DFT results

Within DFT-r2SCAN, Na2RaSiO4 (I-42m, tetragonal) is found to have an E_f of -2.63 eV atom⁻¹.
Cu3MoO6 (Pa-3, cubic) was studied in DFT-r2SCAN, where its volume per atom equals 11.6 Å3/atom.
Within r2SCAN+rVV10, Hf9Ta10O16H13 (I-4m2) is found to have a calculated density of 12.36 g/cm^3, an energy relative to competing phases of 67 meV per atom, an atomisation energy per atom of 6.57 eV atom⁻¹ and an electronic DOS g(EF) of 0.12 per eV per atom.
C2SO4F4 (110) (P21/c, monoclinic) was studied in r2SCAN+rVV10, where its γ_surf equals 0.11 J m⁻².